Crystal, Case, Method, Remark, "Reorganisation energy λ for q = +2, starting at the q = +1 equilibrium geometry [eV]", Huang–Rhys S of the final charge state +2 after a vertical transition at the geometry of charge state +1, "ħΩ (charge +2, +2/+1 configuration coordinate) [meV]", "Reorganisation energy λ for q = +1, starting at the q = +2 equilibrium geometry [eV]", Huang–Rhys S of the final charge state +1 after a vertical transition at the geometry of charge state +2, "ħΩ (charge +1, +2/+1 configuration coordinate) [meV]"
monoclinic HfO2, "Co on the Hf site, overall spin moment 3 μB when the defect charge is +2, 2 μB when it is +1, metastable arrangement when it is +1", HISS, the same atoms are lower as another defect; the spin is unsure; a lower electronic state was found; such values missed their lab check, 1.19, 40, 24, 1.14, 41, 23